Formula; Symmetry; Functional; Voigt–Reuss–Hill shear modulus [GPa]; VRH-averaged elastic modulus E [GPa]; Elastic tensor component C11 [GPa]; Elastic tensor component C12 [GPa]; Elastic tensor component C13 [GPa]; Elastic tensor component C33 [GPa]
HfZrNbN2; R3m; PET-OMat-S (machine-learned potential); 104.6; 268.9; 360.9; 113.1; 145.3; 351.5